Computed values

Crystal; Symmetry; Case; Theory; Remark; Result; expt.
In3GaAs2Sb2; #42; +1.5% biaxial strain in (001), no Poisson relaxation; mBJ; -; computed direct gap Eg,dir 0.208 eV; -
Pb3HgTe4; P4/mmm; at 4 GPa; SCAN; doubtful; "index of refraction at 589 nm 4.154; optical constant k at λ = 589 nm 4.611"; -
Mg2Zn3S5; #44; -; HSE; -; longest center-to-vertex distance in the S coordination polyhedron 2.445 Å; -
BaLa2O4; #63; -; r²SCAN; -; "a 3.629 Å; lattice parameter b 12.02 Å; c-axis lattice parameter 11.78 Å; ρ_calc 6.194 g/cm³; avg. NN distance rNN 2.440 Å; shortest center-to-vertex distance in the La coordination polyhedron 2.356 Å"; -
AuCl3; P21/c; -0.5% biaxial strain in the (001) plane; rev-vdW-DF2; -; me* 1.76 m₀; -
trilithium tantalate; #31; -; HSE06+BSE; -; "Eb (lowest direct exciton) 1.856 eV; EX (lowest bright state) 5.495 eV; refractive index at 589 nm including excitonic effects 1.854"; -
Ni5Cu3; #65; -; r²SCAN; -; bulk modulus B 196 GPa; -
WNi5Al4; P4/mmm; -1.5% biaxial strain in the (001) plane; HSE; -; computed electronic band gap 0.00 eV; -
CuRh2Te4; #227; -; r²SCAN; -; average DOS within approximately ±0.4 eV of the Fermi level 0.364 states/eV per atom; -
Hf2N2Se; #71; -; GGA-PBEsol; -; "median photon energy of the optical transitions 4.779 eV; total energy with respect to the P63/mmc structure 70.36 meV atom⁻¹; orientationally averaged effective hole mass (harmonic average) 0.279 m₀; modulus of rigidity (Hill average) 63.26 GPa; modulus of elasticity (Hill average) 164.5 GPa"; -
HgSb2SeSCl2; Cm; -1% biaxial strain in the (100) plane; GW (G0W0 from HSE06); -; computed direct gap Eg,dir 2.442 eV; -
Pd2Al; P63/mmc; -; HSE; -; average DOS within approximately ±0.2 eV of the Fermi level 0.223 states/eV per atom; -
NaLiSnTeO6; #146; -; WC; -; me* 0.44 m₀; -
Zr4Ag; #12; -; r²SCAN; -; "a 11.09 Å; lattice parameter b 3.264 Å; c-axis lattice parameter 7.823 Å; ρ_calc 7.137 g/cm³; avg. NN distance rNN 2.983 Å; angle between the a and c axes of the conventional cell 129.0 deg"; -
MgScNO; Pbcm; -; OFR2; -; computed direct gap Eg,dir 1.672 eV; -
Ca2Au2Ga3Al; #8; -; SevenNet-0 (machine-learned potential); -; V/N 20.4 Å3/atom; -
LaLuSi2; #38; -; PET-OMat-S (machine-learned potential); -; lowest zone-centre optic mode frequency (negative when imaginary) 105.8 cm⁻¹; -
V2TaC2; C2/c; -; BEEF-vdW; -; heat of formation -0.52 eV/atom; -
NbWSe4; Pm; -; r²SCAN; doubtful: it includes the strain energy of another functional's geometry; heat of formation -0.79 eV/atom; -
Nb6InGa; #200; uniaxial [111] strain of +1.2%; r²SCAN; doubtful: the cells may differ in a second way, such as a distortion that only some of them made, so their differences needn't come from the stated change; "average DOS within approximately ±0.2 eV of the Fermi level 1.271 states/eV per atom; energy difference ΔE with respect to the unstrained lattice -1.169 meV atom⁻¹"; -
TlVN2; #227; -; DFT-LDA; -; me* 0.21 m₀; -
Sn2GeC; #187; -; PET-OMAD-S (machine-learned potential); -; "modulus of rigidity (Hill average) 16.26 GPa; modulus of elasticity (Hill average) 43.44 GPa; stiffness matrix element C11 58.02 GPa; stiffness matrix element C12 22.76 GPa; stiffness matrix element C13 38.83 GPa; stiffness matrix element C33 111.3 GPa"; -
Zr3SSe3Te2; #156; -; SCAN; -; computed electronic band gap 0.00 eV; -
NbMnAl; #194; -; HSE; -; "average DOS within approximately ±0.2 eV of the Fermi level 0.436 states/eV per atom; spin polarisation near the Fermi level 7.23 %; largest local spin magnetic moment μ_spin 3.729 Bohr magnetons"; -
Nb10Mo; #12; -; PET-OMat-S (machine-learned potential); -; heat of formation -0.01 eV/atom; -
Na2SiMoN4; #82; (001) in-plane biaxial strain of +4.5%; mTASK; -; computed electronic band gap 3.30 eV; -
wurtzite CdS; P63mc; +1% biaxial strain in the (10-10) plane; rSCAN; -; me* 0.14 m₀; unstrained CdS (P63mc): electron mass = 0.2 m_e (0 K)
Ga3Al2P4Sb; R3m; -2.25% biaxial strain in the (11-20) plane; GGA-PBEsol; -; "energy difference ΔE with respect to the unstrained lattice 10.34 meV atom⁻¹; average in-plane normal stress (+ tensile, − compressive) -3.453 GPa"; -
RbCuCaS2; Cmme; -; GGA-PBEsol; -; "ρ_calc 2.999 g/cm³; avg. NN distance rNN 2.488 Å; a 7.272 Å; lattice parameter b 14.63 Å; c-axis lattice parameter 5.270 Å; avg. NN distance at the Ca site (4 neighbors) 2.732 Å"; -
Rb3NaAu2Bi2; #6; -; PBEsol+D3(BJ); -; orientationally averaged effective hole mass (harmonic average) 1.179 m₀; -
europium diselenide; #129; lattice fixed to that of LaSe2; HSEsol; -; computed electronic band gap 0.00 eV; -
Mg3Y3Au2Cu; P-62m; +1.2% biaxial strain in the (11-20) plane; BEEF-vdW; -; average DOS within approximately ±0.2 eV of the Fermi level 0.783 states/eV per atom; -